Computed values

Q: What does r2SCAN+U give for the (11-1) surface plane of Ni2P2O7 [C2/m] (terminated by half a plane of O, with half a plane of O and P beneath, from the bulk band edges)?
A: The E_vac − E_CBM is 5.55 eV.